Computed values

r2SCAN predicts that In4Pt4Y (#194) has an elastic constant C11 of 194 GPa, an elastic constant C12 of 116 GPa, an elastic constant C13 of 87.3 GPa, an elastic constant C33 of 221 GPa and an elastic constant C44 of 45.5 GPa.
r²SCAN+U gives NiCr2Ti3P6O24 (#1) an elastic constant C44 of 62.8 GPa, an elastic constant C55 of 58.3 GPa, an elastic constant C66 of 58.3 GPa, an elastic constant C14 of -1.3 GPa, an elastic constant C15 of 11.6 GPa and an elastic constant C16 of -4.3 GPa.
r²SCAN+rVV10 predicts that Zr4BaS8 (#166) has an elastic constant C11 of 118 GPa, an elastic constant C12 of 27.8 GPa, an elastic constant C13 of 18.6 GPa, an elastic constant C33 of 53.1 GPa, an elastic constant C44 of 17.1 GPa and an elastic constant C14 of -7.1 GPa.
r2SCAN gives SrCaMg4Pt2 (Amm2) an elastic constant C11 of 81.3 GPa, an elastic constant C12 of 45.2 GPa, an elastic constant C13 of 28.6 GPa, an elastic constant C22 of 77.4 GPa, an elastic constant C23 of 32.7 GPa and an elastic constant C33 of 62.6 GPa.
r²SCAN+U gives Al2NiTeO6 (#15) an elastic constant C44 of 80.8 GPa, an elastic constant C55 of 60.8 GPa, an elastic constant C66 of 58.9 GPa, an elastic constant C15 of -4.9 GPa, an elastic constant C25 of 18.0 GPa and an elastic constant C35 of 14.6 GPa.
r2SCAN gives ScY2Se3 (#71) an elastic constant C11 of 134 GPa, an elastic constant C12 of 24.6 GPa, an elastic constant C13 of 94.6 GPa, an elastic constant C22 of 206 GPa, an elastic constant C23 of 24.2 GPa and an elastic constant C33 of 136 GPa.
r2SCAN gives Ga4CaO7 (#31) an elastic constant C44 of 7.8 GPa, an elastic constant C55 of 10.9 GPa and an elastic constant C66 of 9.0 GPa.
r2SCAN gives FeY4Ge8 (#25) an elastic constant C44 of 45.4 GPa, an elastic constant C55 of 61.0 GPa and an elastic constant C66 of 60.6 GPa.
r2SCAN predicts that SnGa3Pt2Sr2 (#8) has an elastic constant C46 of 1.5 GPa.
r2SCAN predicts that HfBaOS2 (#123) has an elastic constant C11 of 186 GPa, an elastic constant C12 of 35.6 GPa, an elastic constant C13 of 47.1 GPa, an elastic constant C33 of 294 GPa, an elastic constant C44 of 58.8 GPa and an elastic constant C66 of 40.5 GPa.
r2SCAN gives Sr3ZnSn3 (C2/m) an elastic constant C44 of 32.2 GPa, an elastic constant C55 of 26.5 GPa, an elastic constant C66 of 21.9 GPa, an elastic constant C15 of 0.8 GPa, an elastic constant C25 of 1.6 GPa and an elastic constant C35 of -1.2 GPa.
r2SCAN gives MgInSn3 (Ama2) an elastic constant C11 of 57.8 GPa, an elastic constant C12 of 25.7 GPa, an elastic constant C13 of 23.2 GPa, an elastic constant C22 of 69.8 GPa, an elastic constant C23 of 34.3 GPa and an elastic constant C33 of 59.3 GPa.
r2SCAN gives hexagonal AlPdGd an elastic constant C11 of 131 GPa, an elastic constant C12 of 66.4 GPa, an elastic constant C13 of 85.8 GPa, an elastic constant C33 of 141 GPa and an elastic constant C44 of 47.8 GPa.
r²SCAN+rVV10 gives C20H14MnO10 (#2) an elastic constant C24 of 0.0 GPa, an elastic constant C25 of -2.0 GPa, an elastic constant C26 of 5.0 GPa, an elastic constant C34 of -6.6 GPa, an elastic constant C35 of -13.0 GPa and an elastic constant C36 of 5.1 GPa.
r2SCAN predicts that IrNi5Sc6 (#65) has an elastic constant C44 of 56.1 GPa, an elastic constant C55 of 56.2 GPa and an elastic constant C66 of 43.4 GPa.
r2SCAN gives GaNiFe (#156) an elastic constant C11 of 311 GPa, an elastic constant C12 of 128 GPa, an elastic constant C13 of 91.7 GPa, an elastic constant C33 of 296 GPa, an elastic constant C44 of 65.4 GPa and an elastic constant C14 of -41.9 GPa.
r2SCAN predicts that SnNi4Sb12 (#204) has an elastic constant C11 of 142 GPa, an elastic constant C12 of 48.9 GPa and an elastic constant C44 of 25.4 GPa.
r2SCAN gives Pd2RhMg3 (#164) an elastic constant C11 of 200 GPa, an elastic constant C12 of 73.6 GPa, an elastic constant C13 of 66.9 GPa, an elastic constant C33 of 208 GPa, an elastic constant C44 of 56.3 GPa and an elastic constant C14 of -8.9 GPa.
r2SCAN gives GaCu2Sc (#194) an elastic constant C11 of 210 GPa, an elastic constant C12 of 91.9 GPa, an elastic constant C13 of 62.1 GPa, an elastic constant C33 of 195 GPa and an elastic constant C44 of 53.2 GPa.
r²SCAN+rVV10 predicts that C12H16N2O12 (#2) has an elastic constant C45 of 12.0 GPa, an elastic constant C46 of 4.7 GPa and an elastic constant C56 of 12.8 GPa.
r²SCAN+rVV10 gives C20H20I2N8 (P-1) an elastic constant C11 of 27.1 GPa, an elastic constant C12 of 15.4 GPa, an elastic constant C13 of 18.7 GPa, an elastic constant C22 of 17.9 GPa, an elastic constant C23 of 10.7 GPa and an elastic constant C33 of 25.2 GPa.
r2SCAN gives LaSF (P4/nmm) an elastic constant C11 of 162 GPa, an elastic constant C12 of 66.9 GPa, an elastic constant C13 of 73.1 GPa, an elastic constant C33 of 139 GPa, an elastic constant C44 of 49.2 GPa and an elastic constant C66 of 55.4 GPa.
r2SCAN predicts that Ba2C4O4N4 (#2) has an elastic constant C45 of 4.1 GPa, an elastic constant C46 of -5.4 GPa and an elastic constant C56 of -5.0 GPa.
r2SCAN gives PdS2O7 (#14) an elastic constant C46 of 11.4 GPa.